First-principles data

PBEsol on r2SCAN+rVV10 geometries run on vacuum-separated Hf₀.₅Zr₀.₅O₂ (101) slab containing 6 cation planes and constructed from the tetragonal structure (space group P42/nmc), indexed on a 3.6 × 3.6 × 5.2 Å cell, Hf and Zr in alternate planes, bare, doped with 1 Si for Hf per 45 Å² cell, dopants in the middle layers (remark: not checked against measurements) finished: Si incorporation energy with uptake of α-cristobalite SiO2 and release of monoclinic HfO₂ = 0.674 eV per Si, absolute change on doping in the vacuum-level difference between the two faces = 0.07 eV
PBEsol run on wz-GaN alloyed with As at an anion fraction of 2.08%, Ga₄₈N₄₇As supercell, zero stress (remark: not checked against measurements) finished: kt2 (electromechanical coupling) = 1.3 %
r2SCAN run on bcc W(110) / L10 TiAl(101) junction, layers bottom-up, 12:6 surface cells, max. strain 2.4%, close-packed directions parallel (remark: this method missed its lab check; an idealized interface) finished: work of adhesion of TiAl on W = 4.55 J/m^2
DD-PBE0 on HSE06 geometries run on monoclinic hafnia (space group P2₁/c, monoclinic), Fe_Hf, charge +2, spin 3, about C1 symmetry, nucleus: O with 1 Fe at 1.85 Å and 2 Hf at 2.10 Å, 1.85 Å from the atom with the most spin (remark: a lower, rearranged state exists) finished: isotropic hyperfine interaction with the oxygen-17 nucleus = -2.32 MHz, axial component of the ¹⁷O hyperfine tensor, (A∥ − A_iso)/2 = 3.07 MHz, ¹⁷O quadrupolar coupling constant C_Q = -5.37 MHz, N↑ − N↓ in the atom's Voronoi cell = 0.005 electrons
transition-state theory on HSE06-D3(BJ)//r2SCAN+rVV10 run on amorphous Si3N4 with 4.3 NH2 and 4.3 NH per nm², reaction N-H* + Ru(tmm)(CO)3 → N-Ru(CO)3(tmm·H)* (Ru(tmm)(CO)3 = tricarbonyl(trimethylenemethane)ruthenium) at a full inhibitor layer of trichloro(propyl)silane (bound by Si(nPr)Cl3 + H* → SiC3H7Cl2* + HCl; 2.6 per nm²), less one molecule per cell,, 1.16 nm² cell, gas at 10 Pa (remark: not checked against measurements; from a constrained structure, not a true saddle; its edge-sharing tetrahedra may be unusually reactive; one patch of a glass that a learned potential made; the slab has a lower form; the true top may be higher; with estimated vibrations) finished: log10 of the forward rate constant from the adsorbed state (s⁻¹) at 250 °C = -2.3
a collision-limit estimate on ωB97M-V//PBE0-D3(BJ) run on the gas-phase reaction [TaCl5]2 → 2 TaCl5 (remark: not checked against measurements) finished: log10 of the upper-bound first-order rate constant (s⁻¹) in the high-pressure limit at 200 °C = 12.0
HSE06 (partly with r2SCAN force constants) + T-matrix run on wurtzite aluminum nitride, In_Al, uncharged (remark: not checked against measurements) finished: resonance frequency for phonon scattering = 3.9 THz
harmonic transition-state theory on r2SCAN+rVV10//rev-vdW-DF2 run on reaction CHCHCHC(a) → CCHCHC(a) + H(a) on Al-terminated γ-TiAl(110) (remark: the same calculation in rev-vdW-DF2 missed its lab check on barriers; the slab's lower magnetic state isn't used) finished: log10 of the forward rate coefficient in s⁻¹ at 200 °C = 7.7, log10 of the forward rate coefficient in s⁻¹ at 300 °C = 8.7, log10 of the forward rate coefficient in s⁻¹ at 400 °C = 9.4, log10 of the reverse rate constant in s⁻¹ at 300 °C, per site at unit coverages = 4.5
LDA run on rutile TiO2 with 2 Sn for Ti in 8 formula units, one quasi-random cell, stress-free, space group P1, the ideal rutile cell's axes a ≤ b (remark: not checked against measurements) finished: unit cell parameter a = 4.600 Å, cell parameter along the b axis = 4.600 Å, unit-cell dimension c = 2.990 Å, cell volume divided by the number of formula units = 31.63 Å³
PBE0-D3(BJ)//ωB97X-D3(BJ) run on the gas-phase dissociative electron attachment e⁻ + MoO2(Me-amd) → MoO2 + Me-amd⁻, Me-amd: N,N'-dimethylacetamidinato (remark: not checked against measurements) finished: thermochemical threshold at 0 K = 3.45 eV
HSE06 run on wurtzite beryllia, substitutional vanadium impurity at the beryllium site (remark: this method missed its lab check on levels) finished: zero-phonon line (ZPL) for hole capture at q = 0 = 5.23 eV, d_FC (hole capture, initial charge state 0) = 1.21 eV, average phonon energy ⟨ħω⟩ for hole trapping at a defect of charge 0 = 103 meV, lower bound on the Huang–Rhys factor S for hole capture in charge state 0 = 11.8, ΔE_b (classical, nonradiative hole capture, q = 0) = 3.33 eV, peak photon energy emitted if hole capture by the 0 charge state is radiative = 4.02 eV
r2SCAN+rVV10 run on bare Ru(0001), reaction NH3 → NH2* + H*, 1.01 nm² cell finished: QTAIM charge of the reacting Ru atom at the transition state = 0.10 e, QTAIM charge of the reacting N atom at the transition state = -1.05 e, QTAIM charge of the reacting H atom at the transition state = 0.12 e
r2SCAN+rVV10 run on Mg-Si co-doped wurtzite AlN with 16.7% Mg and 16.7% Si on the cation sites, (0001) growth plane, 0% biaxial strain, disorder represented by a single quasi-random Al₃₂Mg₈Si₈N₄₈ supercell (remark: this method missed its lab check) finished: kt2 (electromechanical coupling) = 6.8 %
scalar-relativistic CCSD(T) run on an isolated pair of neutral S and Sr atoms, lowest electronic state found, classical scattering by the repulsive part of the potential, by centre-of-mass energy (remark: not checked against measurements) finished: diffusion cross-section Q⁽¹⁾ at E = 100 eV = 4.12 Å², diffusion cross-section Q⁽¹⁾ at E = 300 eV = 2.42 Å², diffusion cross-section Q⁽¹⁾ at E = 1000 eV = 1.14 Å², diffusion cross-section Q⁽¹⁾ at E = 3000 eV = 0.543 Å²
transition-state theory on rev-vdW-DF2//r2SCAN+rVV10 run on bare TiN(100), reaction [C4H9S]* + MoOF4 → F* + [C4H9S]MoOF3* at a full inhibitor layer of butanethiol (bound by BuSH → C4H9S* + ½ H2; 5.6 per nm²), less one molecule per cell,, 1.78 nm² cell, gas at 10 Pa (remark: not checked against measurements; from a constrained structure, not a true saddle; the adsorbed precursor is ionized, so this holds only at about one per cell; the rate leaves out the wait in a deeper state, so may be far too fast; the reference layer relaxed to a lower form; the top may be a constrained point on the way into the layer; with estimated vibrations) finished: log10 of the forward rate constant from the adsorbed state (s⁻¹) at 400 °C = 7.6
CCSD(T)//ωB97X-D3(BJ) run on the gas-phase ion-pair formation e⁻ + SbF5 → SbF4⁺ + F⁻ + e⁻ (remark: not checked against measurements) finished: thermochemical threshold at 0 K = 10.80 eV